Q: What does r²SCAN give for the (110) surface of magnesium telluride (MgTe) (No. 225) (t_film = 12.5 Å)?
A: The ionization potential is 4.98 eV.

Task: estimate the revPBE result for a neutral Se-on-S antisite (site 1 of 3) in a sheet of Sn2S3Se (36-atom cell).
Answer: ionization potential 6.19 eV

Task: estimate the SCAN result for the (010) surface of SnS (Pnma) (8.0 Å film).
Answer: ionization potential 5.09 eV
In experiments on SnS (Pnma), the ionisation energy is 4.71 eV (single crystal, 300 K, XPS).

Q: What does GGA-PBEsol give for the (100) surface of GaAl4As5 (Imm2) (8.0 Å film)?
A: The ionization potential is 5.32 eV.

Task: estimate the WC result for an isolated sheet of ordered BiBr₀.₅Cl₂.₅ (remark: doubtful).
Answer: ionization potential 7.76 eV

Q: What does PBE+D3(BJ) give for an isolated sheet of ordered In₀.₅Ga₀.₅Se (No. 12) (1-layer slab)?
A: The ionization potential is 5.38 eV.

Task: estimate the DFT-LDA result for an isolated sheet of Ge₃H (H → Br in the outermost H layer).
Answer: ionization potential 5.49 eV

Task: estimate the HSE06@PBE result for the (11-20) surface of InAlSb2 (R3m) (4.5 Å film).
Answer: ionization potential 5.26 eV